Computed values

We ran r²SCAN+U+rVV10 on Mn₃SBr₇ (P3, No. 143) and found that its manganese site moment is 4.01 μB and its sulfur site moment is -0.41 μB. We ran r2SCAN meta-GGA on the strontium indium rhodium oxide Sr₂InRhO₆ (Fm3̄m, No. 225) and found that its DOS at EF is 0.41 per eV per atom. When intermetallic Pd₉GaSn₂ (P4/mmm, No. 123) is calculated with r2SCAN meta-GGA, the ΔHf is -0.48 eV/atom. We ran r2SCAN meta-GGA on the zirconium gallium antimonide Zr₂GaSb (P2₁/m, No. 11) and found that its atomic volume is 20.9 Å³ per atom.